We ran HSE06-D3(BJ)//r2SCAN+rVV10 on the reaction Si-H* + SiH3(NiPr2) → Si-SiH3* + HNiPr2 (ligand exchange on a hydrogen-ended surface) on Si(111), with one H on each top Si atom (1.15 nm² cell) (remark: not checked against measurements; a lower path may exist) and found that its intrinsic activation energy (adsorbed state to transition state) is 0.97 eV, its E(TS) − E(separated reactants) is 0.42 eV, its Ea,rev (from adsorbed products) is 0.97 eV and its overall Ea (max. rise from any state to a later state, incl. desorption) is 0.97 eV.
We ran HSE06-D3(BJ)//r2SCAN+rVV10 on the reaction F* + RuO4 → RuO4F* (bound by one of its O in the place of that F) on amorphous SiO2 surface with 4.1 F atoms per nm² (1.45 nm² supercell) (remark: r2SCAN+rVV10 missed its lab check on barriers; one patch of a glass that a learned potential made; the saddle may be that of another motion; the slab has a lower form) and found that its barrier height measured from the adsorbed state is 1.75 eV and its transition-state energy referenced to the reactants at infinite separation is 1.14 eV.